DFT results

crystal; case; method; remark; 0 K thermochemical limit for the reaction [eV]
gas-phase dissociative electron attachment e⁻ + ZnMe(OSiH3) → ZnMe⁻ + SiH3O; -; CCSD(T)//ωB97X-D3(BJ); not checked against measurements; 4.05
ionizing electron–GeF₃(OH) collision in the gas phase that yields the GeF₃ cation, a neutral OH fragment and 2 free electrons; -; r2SCAN-D4//ωB97X-D3(BJ); not checked against measurements; 14.42
gas-phase dissociative ionization e⁻ + Al(SiMe3)Cl → AlCl⁺ + SiMe3 + 2 e⁻; -; r2SCAN-D4//ωB97X-D3(BJ); not checked against measurements; 10.20
gas-phase dissociative ionization e⁻ + AlCl2(dmp) → AlCl2 + dmp⁺ (rearranged) + 2 e⁻; dmp: 3-dimethylaminopropyl; PBE0-D3(BJ)//ωB97X-D3(BJ); not checked against measurements; 9.63
ZnCl₂⁻ formation by DEA to ZnCl₂(py) with loss of pyridine in the gas phase; py: pyridine; PBE0-D3(BJ)//ωB97X-D3(BJ); not checked against measurements; -0.03
gas-phase electron-impact dissociative ionization YBr + e⁻ → Y⁺ + Br + 2e⁻; -; B2GP-PLYP-D3(BJ)//ωB97X-D3(BJ); "not checked against measurements; includes a large, rough spin-orbit shift; a ground state's spin is unsure"; 10.78
dissociative electron attachment to gas-phase BCl₂(NH₃) producing BCl₂⁻ and NH₃; -; B2GP-PLYP-D3(BJ)//ωB97X-D3(BJ); not checked against measurements; -0.18
gas-phase dissociative ionization e⁻ + Ta(OEt)2 → Ta(OEt)⁺ + OEt + 2 e⁻; -; r2SCAN-D4//ωB97X-D3(BJ); "not checked against measurements; a ground state's spin is unsure; a structure keeps a stray imaginary mode"; 11.61
ionizing electron–GeH₃(CF₃) collision in the gas phase that yields the GeH₃ cation, a neutral CF₃ fragment and 2 free electrons; -; CCSD(T)//ωB97X-D3(BJ); not checked against measurements; 11.28
dissociative electron attachment to gas-phase SiH₂(NH₂) yielding SiH(NH₂)⁻ + H; -; PBE0-D3(BJ)//ωB97X-D3(BJ); not checked against measurements; 2.19
dissociative attachment process e + SiCl₂(PH₃) → Cl⁻ + SiCl(PH₃) in the gas phase; -; r2SCAN-D4//ωB97X-D3(BJ); not checked against measurements; 0.46
gas-phase dissociative ionization e⁻ + tBu-dad → (CH3)2CNCHCHNC(CH3)3 + CH3⁺ + 2 e⁻; parent molecule: 1,4-di-tert-butyl-1,4-diazabutadiene; PBE0-D3(BJ)//ωB97X-D3(BJ); -; 12.61
the gas-phase dissociative ionization e⁻ + CH2Ph → Ph + CH2⁺ + 2 e⁻; parent molecule: benzyl radical; r2SCAN-D4//ωB97X-D3(BJ); not checked against measurements; 15.66
the gas-phase dissociative ionization e⁻ + C6F14 → CF3CFCF2CF2CF2CF3 + F⁺ + 2 e⁻; parent molecule: perfluorohexane; r2SCAN-D4//ωB97X-D3(BJ); -; 22.26
the gas-phase dissociative ionization e⁻ + CuCl(SMe2) → CuCl⁺ + Me2S + 2 e⁻; -; PBE0-D3(BJ)//ωB97X-D3(BJ); not checked against measurements; 11.76
gas-phase dissociative ionization e⁻ + MoCp2Br → MoCp2⁺ + Br + 2 e⁻; -; B2GP-PLYP-D3(BJ)//ωB97X-D3(BJ); not checked against measurements; 9.05
the gas-phase dissociative ionization e⁻ + Si2H5Cl → SiH2ClSiH2⁺ (rearranged) + H + 2 e⁻; parent molecule: chlorodisilane; r2SCAN-D4//ωB97X-D3(BJ); not checked against measurements; 10.94
gas-phase ion-pair formation e⁻ + CuCp(C2H4) → Cu(C2H4)⁺ + Cp⁻ + e⁻; -; B2GP-PLYP-D3(BJ)//ωB97X-D3(BJ); not checked against measurements; 8.06
gas-phase dissociative ionization e⁻ + SnCl2(NMe2) → SnCl2 + NMe2⁺ + 2 e⁻; -; PBE0-D3(BJ)//ωB97X-D3(BJ); "not checked against measurements; a ground state's spin is unsure; the ion is taken intact, though it has a lower isomer"; 9.74
gas-phase ion-pair formation e⁻ + ZnMeCl → ZnCl⁻ + CH3⁺ + e⁻; -; ωB97M-V//ωB97X-D3(BJ); not checked against measurements; 10.81
dissociative attachment process e + GaF(OH) → F⁻ + Ga(OH) in the gas phase; -; r2SCAN-D4//ωB97X-D3(BJ); not checked against measurements; 0.11
Mn(OH) + O⁺ + 2e⁻ channel in the electron ionization of gas-phase MnO(OH); -; r2SCAN-D4//ωB97X-D3(BJ); not checked against measurements; 18.14
the gas-phase dissociative ionization e⁻ + BCl(PH3) → B(PH3)⁺ + Cl + 2 e⁻; -; r2SCAN-D4//ωB97X-D3(BJ); "not checked against measurements; a ground state's spin is unsure; the neutral has a lower form"; 11.78
gas-phase dissociative ionization e⁻ + SiHMeCl2 → SiMeCl2⁺ + H + 2 e⁻; -; PBE0-D3(BJ)//ωB97X-D3(BJ); not checked against measurements; 11.04
gas-phase dissociative electron attachment e⁻ + BMeI → BI + CH3⁻; -; B2GP-PLYP-D3(BJ)//ωB97X-D3(BJ); not checked against measurements; 3.11
gas-phase ion-pair formation e⁻ + NbCl4(NHMe) → NbCl3(NHMe)⁺ + Cl⁻ + e⁻; -; ωB97M-V//ωB97X-D3(BJ); not checked against measurements; 6.65
the gas-phase dissociative ionization e⁻ + SiF2I → SiF2 + I⁺ + 2 e⁻; -; r2SCAN-D4//ωB97X-D3(BJ); not checked against measurements; 11.91
dissociative attachment process e + CHCl₃ → Cl⁻ + CHCl₂ in the gas phase; -; PBE0-D3(BJ)//ωB97X-D3(BJ); not checked against measurements; -0.46
dissociative electron attachment to gas-phase MoH₂F₄ yielding MoH₂F₃⁻ + F; -; PBE0-D3(BJ)//ωB97X-D3(BJ); not checked against measurements; 1.47
gas-phase dissociative electron attachment e⁻ + SiMe2(OH)2 → SiMe(OH)2 + CH3⁻; -; CCSD(T)//ωB97X-D3(BJ); not checked against measurements; 4.01
gas-phase dissociative electron attachment e⁻ + GaMe(CF3) → GaMe + CF3⁻; -; r2SCAN-D4//ωB97X-D3(BJ); not checked against measurements; -0.05
the gas-phase ion-pair formation e⁻ + SiCl3(NEt2) → SiCl3⁻ + NEt2⁺ (rearranged) + e⁻; -; ωB97M-V//ωB97X-D3(BJ); not checked against measurements; 6.28